First-principles data

amorphous InGaZnO4, Ga atom (bonded to 5 O; 3.95 Å from the defect) at an O vacancy (charge +2; the missing O was bonded to 1 Ga and 2 Zn; nearest metals Zn at 2.2 Å, Ga at 2.5 Å, Zn at 2.8 Å, Ga at 3.1 Å and Ga at 3.5 Å) / LAK on r²SCAN geometries (remark: such values missed their lab check; a learned potential made the glass) / quadrupole interaction constant C_Q of the ⁷¹Ga nucleus: 24.7 MHz